1. HfO6Se2 (R3): r2SCAN+rVV10 C15 -0.1 GPa
2. Cs2Te5 (Cmcm): r2SCAN+rVV10 C44 4.5 GPa, C55 18.5 GPa, C66 3.2 GPa
3. BaAl2GeS6 (P1): DFT (r2SCAN) C11 73.3 GPa, C12 21.2 GPa, C13 12.5 GPa, C22 70.4 GPa, C23 21.4 GPa, C33 71.5 GPa
4. Al5TaZn2 (C2/m): DFT (r2SCAN) (remark: elastically unstable) C11 166 GPa, C12 54.3 GPa, C13 65.0 GPa, C22 236 GPa, C23 39.9 GPa, C33 174 GPa
5. Al4MnNi15 (P4/mmm): DFT (r2SCAN) C11 273 GPa, C12 160 GPa, C13 162 GPa, C33 270 GPa, C44 151 GPa, C66 149 GPa
6. Pt3Ta2V (Pmma): DFT (r2SCAN) C11 441 GPa, C12 118 GPa, C13 158 GPa, C22 474 GPa, C23 148 GPa, C33 449 GPa
7. Mn3Pd4Pt (Cmmm): DFT (r2SCAN) C44 84.4 GPa, C55 91.4 GPa, C66 103 GPa
8. F5MnZn (C2/c): r2SCAN+U (remark: elastically unstable) C11 151 GPa, C12 16.8 GPa, C13 39.2 GPa, C22 145 GPa, C23 47.2 GPa, C33 87.0 GPa